DFT (r2SCAN) gives V2FeSe4 (Cm, monoclinic) an electron effective mass m* of 1.90 m₀.
DFT (r2SCAN) predicts that PdCu2Ge (I-4m2, tetragonal) has a D(E_F) of 0.40 per eV per atom.
DFT (r2SCAN) predicts that Zn2Ag (Cm, monoclinic) has an optical dielectric constant (real part, 633 nm) of -8.0 and an imaginary part of the dielectric function at 633 nm of 18.
DFT (r2SCAN) gives AlAuAgMn (F-43m, cubic) an electron occupation of the 3d subshell per manganese atom of 5.5, a barycentre of the filled part of the Mn 3d band referenced to the Fermi energy of -3.40 eV, an electron occupation of the 4d subshell per silver atom of 9.8, a barycentre of the filled part of the Ag 4d band referenced to the Fermi energy of -5.74 eV, an electron occupation of the 5d subshell per gold atom of 9.6 and a barycentre of the filled part of the Au 5d band referenced to the Fermi energy of -5.59 eV.
r2SCAN + SOC predicts that BiAsSe3 (P2_1/m, monoclinic) has a SOC-induced valence-band spin splitting of 0.00 meV, a valence-band linear Rashba/Dresselhaus spin-splitting coefficient of 0.00 eV Å, a conduction band spin-splitting energy of 0.00 meV and a coefficient α of the linear-in-k spin splitting in the conduction band of 0.00 eV Å.
DFT (r2SCAN) predicts that ScAg2F5 (Pnma, orthorhombic) has a mean net atomic charge of Ag from Bader analysis of 0.80 e, a mean net atomic charge of Sc from Bader analysis of 2.24 e and a mean net atomic charge of F from Bader analysis of -0.77 e.
DFT (r2SCAN) predicts that Pt2RuSc3 (P4/mmm, tetragonal) has a volume per atom of 17 A^3/atom.
r2SCAN+rVV10 gives Bi2AcNa3S6 (C2/m, monoclinic) an electron effective mass m* of 0.86 m₀.